Simulation summary

crystal  symmetry  case  method  remark  log₁₀ solubility of Ar (Ar/host atomic ratio) at 100 °C  log₁₀ solubility of Ar (Ar/host atomic ratio) at 400 °C  log₁₀ solubility of Ar (Ar/host atomic ratio) at 800 °C
W  Im-3m, #229  one argon atom captured by a single vacancy, vacancies in equilibrium, under 1 bar of Ar, if no compound forms  RPBE on rescaled r2SCAN geometries  not checked against measurements  -138.7  -79.7  -52.2
Al  Fm-3m, #225  Ar at an interstitial site (Ar_i), Ar takes a site of Al and pushes that atom out, under 1 bar of Ar, if no compound forms  PBEsol on rescaled r2SCAN geometries  not checked against measurements; the small cell strains the interstitial, raising its energy  -104.0  -60.1  -39.7